First-principles data

Task: estimate the HLE16 result for W3S2Se4 in P3m1, No. 156 (+1.5% uniaxial deformation along [11-20], cell otherwise fixed).
Answer: CBM effective mass 0.53 m₀

Task: estimate the DFT-HSE06 result for Ru4PtNi in Pm (remark: doubtful: it includes the strain energy of another functional's geometry).
Answer: enthalpy of formation 0.15 eV atom⁻¹